First-principles data

reaction of HCl with Sc(OH)F(H2O)–OSc(OH)2(H2O) (model compound for Sc2O3) that cleaves the Sc–O linkage in aqueous solution, 3 further explicit waters, etchant at 1 mol/L, its parts already together, a path on which the metal first binds the new group
functional: ωB97M-V/C-PCM//B3LYP-D4
remark: this method missed its lab check; the metal has fewer neighbors than in many solids, so may react far more easily than its film; the metal may hold too few waters; ωB97M-V's barriers on metals are below measured ones; forms with a further bridge, which can be much lower, were left out
ΔG‡ at 25 °C (maximum rise in G from the reactants or any prior minimum): 58.1 kJ mol⁻¹
decadic logarithm of the Eyring–Polanyi rate per bond in s⁻¹ at 25 °C with the pre-formed etchant complex at 1 mol dm⁻³: 2.6

aqueous Hf–N bond scission via acid hydrolysis with H3O⁺ in a HfF3-NH2 cluster representing the oxidized surface of hafnium nitride, 3 further explicit waters, etchant at 1 mol/L, hydrolysis
functional: PBE0-D3(BJ)/SMD//B3LYP-D4
remark: this method missed its lab check; the metal has fewer neighbors than in many solids, so may react far more easily than its film; the metal may hold too few waters; ωB97M-V's barriers on metals are below measured ones
ΔG‡ at 25 °C (maximum rise in G from the reactants or any prior minimum): 51.2 kJ mol⁻¹
base-10 logarithm of the per-bond Eyring rate in s⁻¹ at 25 °C and an etchant concentration of 1 mol L⁻¹: 3.8

the aqueous oxidation of the Si-H bond of SiH(SiH3)2-H (a cluster model of silicon) by H2O2, 1 further explicit water, etchant at 1 mol/L, multistep oxidation
functional: ωB97M-V/C-PCM//B3LYP-D4
remark: this method missed its lab check
ΔG‡ at 25 °C (maximum rise in G from the reactants or any prior minimum): 159.5 kJ mol⁻¹
base-10 logarithm of the per-bond Eyring rate in s⁻¹ at 25 °C and an etchant concentration of 1 mol L⁻¹: -15.2

breaking of the silicon-silicon bond in Si(SiH3)F2-SiH3 (a molecular model of silicon) by the OH⁻ ion in water, 4 further explicit waters, etchant at 1 mol/L, an alternative to the lowest path found, associative path
functional: DLPNO-CCSD(T)/CBS//B3LYP-D4 plus ωB97M-V/SMD solvation
remark: this method missed its lab check
ΔG‡ at 25 °C (maximum rise in G from the reactants or any prior minimum): 42.8 kJ mol⁻¹

Si–Si bond cleavage in the silicon cluster model SiF3-SiF3 by HF in water, 3 further explicit waters, etchant at 1 mol/L, an alternative to the lowest path found, associative path
functional: PBE0-D3(BJ)/SMD//B3LYP-D4
remark: this method missed its lab check; rough, as a constrained structure stands in for a saddle
ΔG‡ at 25 °C (maximum rise in G from the reactants or any prior minimum): 85.3 kJ mol⁻¹

breaking of the silicon-silicon bond in SiF3-SiH2OH (a molecular model of silicon) by the OH⁻ ion in water, 3 further explicit waters, etchant at 1 mol/L, associative path
functional: ωB97M-V/C-PCM//B3LYP-D4
remark: this method missed its lab check
ΔG‡ at 25 °C (maximum rise in G from the reactants or any prior minimum): 90.8 kJ mol⁻¹
base-10 logarithm of the per-bond Eyring rate in s⁻¹ at 25 °C and an etchant concentration of 1 mol L⁻¹: -3.1

GeH(SiH3)2-H + H2O2 + NH3 in water, oxidation at the Ge-H bond (cluster model of SiGe), 3 further explicit waters, etchant at 1 mol/L, its parts already together, one-step oxidation
functional: PBE0-D3(BJ)/SMD//B3LYP-D4
remark: this method missed its lab check; B3LYP-D4 and ωB97M-V disagree, so the saddle may be misplaced; ωB97M-V's barriers for Ge and SiGe are far above those from measured etch rates
ΔG‡ at 25 °C (maximum rise in G from the reactants or any prior minimum): 128.2 kJ mol⁻¹
decadic logarithm of the Eyring–Polanyi rate per bond in s⁻¹ at 25 °C with the pre-formed etchant complex at 1 mol dm⁻³: -9.7

cleavage of Hf–O in Hf(OH)3–OY(OH)2(H2O) by H2O2 (aq., O–O intact), doped or mixed HfO2 cluster model, 3 further explicit waters, etchant at 1 mol/L, an alternative to the lowest path found, a path on which the metal first binds the new group
functional: ωB97M-V/SMD//B3LYP-D4
remark: this method missed its lab check; the metal has fewer neighbors than in many solids, so may react far more easily than its film; the metal may hold too few waters; ωB97M-V's barriers on metals are below measured ones; forms with a further bridge, which can be much lower, were left out
ΔG‡ at 25 °C (maximum rise in G from the reactants or any prior minimum): 66.5 kJ mol⁻¹

the aqueous cleavage of the Si-C bond of SiF3-CH2F (a cluster model of a low-k film, as made or after a plasma) by HF, 3 further explicit waters, etchant at 1 mol/L, associative path
functional: PBE0-D3(BJ)/SMD//B3LYP-D4
remark: this method missed its lab check
Δ‡G at 25 °C (greatest increase from the reactants or any preceding local minimum, counting those off the path): 131.8 kJ mol⁻¹
base-10 logarithm of the per-bond Eyring rate in s⁻¹ at 25 °C and an etchant concentration of 1 mol L⁻¹: -10.3

aqueous cleavage of the Si-Si bond of SiH2-SiH2 in the ring SiH2(SiH2)5 (a cluster model of amorphous silicon) by HF, 3 further explicit waters, etchant at 1 mol/L, associative path
functional: ωB97M-V/SMD//B3LYP-D4
remark: this method missed its lab check
ΔG‡ at 25 °C (maximum rise in G from the reactants or any prior minimum): 99.9 kJ mol⁻¹
base-10 logarithm of the per-bond Eyring rate in s⁻¹ at 25 °C and an etchant concentration of 1 mol L⁻¹: -4.7
dilute-limit log k at 25 °C (k = second-order Eyring rate constant per bond in M⁻¹ s⁻¹): -4.7

solution-phase oxidation of the Ge-Ge linkage of GeH(OH)2-GeH3 (a molecular cluster representing germanium) by H2O2 together with HCl in water, 3 further explicit waters, etchant at 1 mol/L, its parts already together, multistep oxidation
functional: LC-ωPBE-D3(BJ)/SMD//B3LYP-D4
remark: this method missed its lab check; B3LYP-D4 and ωB97M-V disagree, so the saddle may be misplaced; ωB97M-V's barriers for Ge and SiGe are far above those from measured etch rates
ΔG‡ at 25 °C (maximum rise in G from the reactants or any prior minimum): 168.1 kJ mol⁻¹
decadic logarithm of the Eyring–Polanyi rate per bond in s⁻¹ at 25 °C with the pre-formed etchant complex at 1 mol dm⁻³: -16.6

aqueous cleavage of the Ge-Si bond of Ge(OH)2-Si on an edge of a ten-atom cage cut from silicon and capped with H, as on a (100) face, with Si elsewhere (a cluster model of SiGe) by HF, 3 further explicit waters, etchant at 1 mol/L, a second alternative to the lowest path found, direct path with no adduct
functional: r2SCAN-D4/SMD//B3LYP-D4
remark: this method missed its lab check; ωB97M-V's barriers for Ge and SiGe are far above those from measured etch rates
ΔG‡ at 25 °C (maximum rise in G from the reactants or any prior minimum): 126.7 kJ mol⁻¹

reaction in which aqueous H2O2 retains its O–O bond while splitting the Nb–N bond of a NbO(OH)2-NHNbO(OH)2 cluster mimicking an oxidized niobium nitride surface, 3 further explicit waters, etchant at 1 mol/L, a path on which the metal first binds the new group
functional: r2SCAN-D4/SMD//B3LYP-D4
remark: this method missed its lab check; the metal has fewer neighbors than in many solids, so may react far more easily than its film; the metal may hold too few waters; ωB97M-V's barriers on metals are below measured ones; forms with a further bridge, which can be much lower, were left out
ΔG‡ at 25 °C (maximum rise in G from the reactants or any prior minimum): 5.9 kJ mol⁻¹
base-10 logarithm of the per-bond Eyring rate in s⁻¹ at 25 °C and an etchant concentration of 1 mol L⁻¹: 11.8

Si–Ge scission in SiGe by F⁻(aq) with NH4⁺(aq) (cluster model: SiH3-GeH3), 3 further explicit waters, etchant at 1 mol/L, its parts already together, associative path
functional: r2SCAN-D4/SMD//B3LYP-D4
remark: this method missed its lab check; ωB97M-V's barriers for Ge and SiGe are far above those from measured etch rates
ΔG‡ at 25 °C (maximum rise in G from the reactants or any prior minimum): 74.7 kJ mol⁻¹
decadic logarithm of the Eyring–Polanyi rate per bond in s⁻¹ at 25 °C with the pre-formed etchant complex at 1 mol dm⁻³: -0.3

breaking of the silicon-silicon bond in SiH(SiH3)2-SiH3 (a molecular model of silicon) by the OH⁻ ion in water, 3 further explicit waters, etchant at 1 mol/L, associative path
functional: LC-ωPBE-D3(BJ)/SMD//B3LYP-D4
remark: this method missed its lab check
ΔG‡ at 25 °C (maximum rise in G from the reactants or any prior minimum): 75.2 kJ mol⁻¹
base-10 logarithm of the per-bond Eyring rate in s⁻¹ at 25 °C and an etchant concentration of 1 mol L⁻¹: -0.4

oxidative attack of H2O2 on the Ge–Si bond of the GeH2(SiH3)–SiH3 cluster model of SiGe in water, 2 further explicit waters, etchant at 1 mol/L, multistep oxidation
functional: PBE0-D3(BJ)/SMD//B3LYP-D4
remark: this method missed its lab check; ωB97M-V's barriers for Ge and SiGe are far above those from measured etch rates
ΔG‡ at 25 °C (maximum rise in G from the reactants or any prior minimum): 125.9 kJ mol⁻¹
base-10 logarithm of the per-bond Eyring rate in s⁻¹ at 25 °C and an etchant concentration of 1 mol L⁻¹: -9.3

NH3-promoted aqueous-phase hydrolysis of the Si-N linkage in the Si(CH3)(NH2)2-NHSiH3 cluster representing SiCN, 3 further explicit waters, etchant at 1 mol/L, an alternative to the lowest path found, associative path
functional: r2SCAN-D4/SMD//B3LYP-D4
remark: this method missed its lab check; ωB97M-V's Si-N barriers are far below those from measured etch rates
ΔG‡ at 25 °C (maximum rise in G from the reactants or any prior minimum): 72.6 kJ mol⁻¹

reaction of HF with In(OH)2(H2O)–PH2 (model compound for InP) that cleaves the In–P linkage in aqueous solution, 4 further explicit waters, etchant at 1 mol/L, an alternative to the lowest path found, a path on which the metal first binds the new group
functional: PBE0-D3(BJ)/SMD//B3LYP-D4
remark: this method missed its lab check; the metal has fewer neighbors than in many solids, so may react far more easily than its film; the metal may hold too few waters; ωB97M-V's barriers on metals are below measured ones
ΔG‡ at 25 °C (maximum rise in G from the reactants or any prior minimum): 82.8 kJ mol⁻¹

the aqueous oxidation of the Al-P bond of Al(OH)2(H2O)-PH2 (a cluster model of AlP) by Br2, 3 further explicit waters, etchant at 1 mol/L, multistep oxidation
functional: r2SCAN-D4/SMD//B3LYP-D4
remark: this method missed its lab check; rough, as its top isn't a saddle; the metal has fewer neighbors than in many solids, so may react far more easily than its film; the metal may hold too few waters; ωB97M-V's barriers on metals are below measured ones
ΔG‡ at 25 °C (maximum rise in G from the reactants or any prior minimum): 0.0 kJ mol⁻¹
base-10 logarithm of the per-bond Eyring rate in s⁻¹ at 25 °C and an etchant concentration of 1 mol L⁻¹: 12.8

reaction of the F⁻ anion with HfF3–OHf(OH)3 (model compound for HfO2) that cleaves the Hf–O linkage in water, 3 further explicit waters, etchant at 1 mol/L, an alternative to the lowest path found, a path on which the metal first binds the new group
functional: LC-ωPBE-D3(BJ)/SMD//B3LYP-D4
remark: this method missed its lab check; the metal has fewer neighbors than in many solids, so may react far more easily than its film; the metal may hold too few waters; ωB97M-V's barriers on metals are below measured ones; forms with a further bridge, which can be much lower, were left out
ΔG‡ at 25 °C (maximum rise in G from the reactants or any prior minimum): 72.7 kJ mol⁻¹

reaction of HF with Ti(OH)3–OTi(OH)3 (model compound for TiO2) that cleaves the Ti–O linkage in aqueous solution, no further explicit waters, etchant at 1 mol/L, an alternative to the lowest path found, a path on which the metal first binds the new group
functional: ωB97M-V/SMD//B3LYP-D4
remark: this method missed its lab check; the metal has fewer neighbors than in many solids, so may react far more easily than its film; the metal may hold too few waters; ωB97M-V's barriers on metals are below measured ones; forms with a further bridge, which can be much lower, were left out
ΔG‡ at 25 °C (maximum rise in G from the reactants or any prior minimum): 71.0 kJ mol⁻¹

aqueous cleavage of the Ti-N bond of Ti(OOH)(OH)2-NHTi(OH)3 (a cluster model of titanium nitride in peroxide) by HO2⁻ (keeping its O-O bond), 3 further explicit waters, etchant at 1 mol/L, an alternative to the lowest path found, a path on which the metal first binds the new group
functional: ωB97M-V/SMD//B3LYP-D4
remark: this method missed its lab check; the metal has fewer neighbors than in many solids, so may react far more easily than its film; the metal may hold too few waters; ωB97M-V's barriers on metals are below measured ones; forms with a further bridge, which can be much lower, were left out
ΔG‡ at 25 °C (maximum rise in G from the reactants or any prior minimum): 36.7 kJ mol⁻¹

aqueous cleavage of the Si-Si bond of SiF3-SiH2PH2 (a cluster model of phosphorus-doped silicon) by HF, 3 further explicit waters, etchant at 1 mol/L, associative path
functional: ωB97M-V/SMD//B3LYP-D4
remark: this method missed its lab check
ΔG‡ at 25 °C (maximum rise in G from the reactants or any prior minimum): 104.8 kJ mol⁻¹
base-10 logarithm of the per-bond Eyring rate in s⁻¹ at 25 °C and an etchant concentration of 1 mol L⁻¹: -5.6
dilute-limit log k at 25 °C (k = second-order Eyring rate constant per bond in M⁻¹ s⁻¹): -5.6

oxidation of SiH(NH2)2-H at its Si-H bond by HO2⁻ in aqueous solution (cluster model of H-rich nitride or polysilazane), 3 further explicit waters, etchant at 1 mol/L, multistep oxidation
functional: ωB97M-V/C-PCM//B3LYP-D4
remark: this method missed its lab check; probably overstates the barrier, as another protonated group would leave first; probably too high, as this functional overestimates saddles with a long O-O bond
ΔG‡ at 25 °C (maximum rise in G from the reactants or any prior minimum): 72.2 kJ mol⁻¹
base-10 logarithm of the per-bond Eyring rate in s⁻¹ at 25 °C and an etchant concentration of 1 mol L⁻¹: 0.1